First-principles data

Task: estimate the PBEsol (partly with r2SCAN force constants) + T-matrix and Boltzmann transport result for Ti on Si's site in 4H-SiC [P63mc] (4H polytype, quasi-cubic (k) Si site, neutral, 1e20 defects/cm³, 300 K, relaxation-time approximation) (remark: the same calculation in r2SCAN missed its lab check; from a small supercell, whose images affect the defect strongly).
Answer: frequency up to which the spectral thermal conductivity integrates to 50% of κ_lat 3.3 THz and cutoff phonon mean free path for 50% accumulation of κ_lat 970 nm